Simulation summary

DFT-r2SCAN gives Zn$_2$GeSiAs$_4$ in I$\bar{4}$, #82 a total magnetic moment per atom of 0.0 Bohr magnetons per atom.
DFT-r2SCAN gives TcMo$_7$ in Im$\bar{3}$m, #229 a total magnetic moment per atom of 0.0 Bohr magnetons per atom.
DFT-r2SCAN gives Ge$_3$Te$_4$ in R$\bar{3}$m, #166 a total magnetic moment per atom of 0.0 Bohr magnetons per atom.
DFT-r2SCAN gives Nb$_3$TiS$_6$ in P6$_3$22, #182 (remark: the magnetic order is undecided) a total magnetic moment per atom of 0.1 Bohr magnetons per atom.
DFT-r2SCAN predicts that CoVGe in Pnma, #62 has a total magnetic moment per atom of 0.0 Bohr magnetons per atom.
DFT-r2SCAN predicts that Ag$_2$Ca in Imma, #74 has a total magnetic moment per atom of 0.0 Bohr magnetons per atom.
DFT-r2SCAN predicts that ThPt3B in P4mm has a total magnetic moment per atom of 0.0 Bohr magnetons per atom.
r²SCANh gives MgSnAsP in I212121 a total magnetic moment per atom of 0.0 Bohr magnetons per atom.